rhombohedral Co-Pt-Fe compound CoPt₂Fe (R3̄m, #166) / GGA-PBEsol (remark: doubtful) / net spin moment 1.30 Bohr magnetons per atom
BaMnSb2 (I4/mmm), -0.75% uniaxial strain along [110] / GGA-PBE / net spin moment 0.00 Bohr magnetons per atom
hexagonal BaMnO₃ (barium manganite) (P6₃mc, #186), FM / GGA-PBEsol / net spin moment 0.60 Bohr magnetons per atom
ZrVN2 (P4/mmm) / LAK (remark: not the ground state) / net spin moment 0.55 Bohr magnetons per atom
rhombohedral cadmium manganese telluride CdMnTe₂ (R3m, #160) / PBE+SOC (remark: not the ground state) / net spin moment 1.25 Bohr magnetons per atom
CdCoF4 (Cmmm), spins alternating (001) planes / PBEsol+U / net spin moment 0.00 Bohr magnetons per atom
hexagonal MnSb (manganese antimonide) (P6₃/mmc, #194) / revTPSS / net spin moment 1.53 Bohr magnetons per atom; vs lab value: saturation moment per atom = 1.8 μB (NiAs type, slight Mn excess)
A-type Pr2O3 (P-3m1), +2% biaxial strain in the (10-10) plane / GGA-PBE / net spin moment 0.80 Bohr magnetons per atom
trigonal C2 Si1 V1 (P3m1, #156) / r²SCAN / net spin moment 0.25 Bohr magnetons per atom
orthorhombic Mn-Fe-Pt-Pd compound MnFePtPd (Pmmm, #47) / r2SCAN+rVV10 / net spin moment 0.00 Bohr magnetons per atom
hexagonal zirconium iron silicide ZrFe₆Si₆ (P6/mmm, #191) / GGA-PBE (remark: not the ground state) / net spin moment 0.58 Bohr magnetons per atom
rhombohedral Li1 Mg1 Mn3 O8 Zn1 (R3m, #160) / GGA-PBEsol / net spin moment 0.57 Bohr magnetons per atom
tetragonal strontium hafnium manganese oxide Sr₃HfMn₂O₉ (P4mm, #99), (001) biaxial strain, ε = -2.25% / GGA-PBEsol / net spin moment 0.01 Bohr magnetons per atom
tetragonal Co-Ag-Al compound CoAgAl₂ (P4/mmm, #123), FM / r²SCAN / net spin moment 0.16 Bohr magnetons per atom
Fe2PtCo (Pmmm) / PW91 / net spin moment 1.82 Bohr magnetons per atom
monoclinic strontium zirconium ruthenium oxide Sr₂ZrRuO₆ (C2/m, #12), -0.75% axial strain in the [100] direction / GGA-PBEsol / net spin moment 0.20 Bohr magnetons per atom